PBEsol at r2SCAN's lattice predicts that the (V_O–Si_Zr) defect complex in baddeleyite (ZrO2) (charge state +2, on 4-fold and 3-fold coordinated O sites, C1 symmetry) has a mean Si–O distance (defect Si to 4 O neighbours) of 1.693 Å.
r²SCAN predicts that the (V_La–Si_La) defect complex in hexagonal La2O3 (P-3m1) (charge state -2, C1 symmetry, close to Cs) has a mean Si–O distance (defect Si to 4 O neighbours) of 1.656 Å and a net integrated spin magnetization of 0 Bohr magnetons.